Computed values

PBEsol run on Pd2 Rh5 Ru1 in I4/mmm, #139, neutral Rh vacancy defect (Vac_Rh) (next to 8 Rh and 4 Ru), 32 atoms per supercell finished: density of states within about 0.4 eV of the Fermi level = 1.373 states/eV per atom
rSCAN run on Bi1 Ir1 Se1 in P2₁3, #198 finished: onset of strong absorption (10 per μm) = 1.456 eV, reflectance at 589 nm = 55.11 %, refractive index at 589 nm = 4.950, extinction coefficient at 589 nm = 2.950, refractive index at 193 nm = 1.700, extinction coefficient at 193 nm = 2.502
PBEsol run on Al1 Bi2 Ga1 O8 in Immm, #71 finished: volume = 11.6 Å³ per atom
rev-vdW-DF2 run on O6 Sc3 Zr1 in P2₁/m, #11 (remark: doubtful: it includes the strain energy of another functional's geometry) finished: formation energy = -3.64 eV per atom
HSE06 run on Cs3MgH5 in I4/mcm, Sb substituting for Mg, 1 in 4 finished: calculated widest gap near the Fermi level = 1.390 eV, calculated gap between filled and empty levels = 1.020 eV, net spin moment of the cell = 1 μB, largest spin moment on one atom = 0.287 μB
PET-OMat-S (machine-learned potential) run on S1 Sn1 in Cmc2₁, #36, nanosheet, 1L nanosheet (remark: doubtful: it includes the strain energy of another functional's geometry) finished: formation energy = -0.42 eV per atom
PBEsol run on Ba1 Eu2 Ni1 O5(100) surface in Immm, #71, 3.8 Å thin film finished: density of states within about 0.2 eV of the Fermi level = 1.571 states/eV per atom, spin polarisation near the Fermi level = 100 %, largest spin moment on one atom = 6.260 μB
PBEsol run on Ba1 Cu1 La1 Se3 in Pnma, #62, Ca on the La site (Ca_La), 1 in every 8 substituted finished: calculated widest gap near the Fermi level = 1.074 eV, calculated gap between filled and empty levels = 0.000 eV